| compound | system | method | greatest force pulling the Ti back [eV/Å] | rise of the Ti at the greatest force [Å] | angle of its flight from the normal (as the Ti comes clear) [degrees] | kinetic energy of its lateral motion (as the Ti comes clear) [eV] | kinetic energy of the slab (as the Ti comes clear) [eV] | largest displacement in the slab (as the Ti comes clear) [Å] |
|---|---|---|---|---|---|---|---|---|
| TiN(100) with 2 O substituted for each N at 5.6 per nm², from the bare surface | recoil ejection of Ti from the surface, kick along the outward normal to the Ti atom, which has 1 Ti-N and 4 Ti-O bonds to the surface and is outermost, 0.71 nm² cell at 0 K, one trajectory after a recoil of 14.67 eV | r2SCAN molecular dynamics | 6.84 | 1.07 | 5 | 0.01 | 1.23 | 1.08 |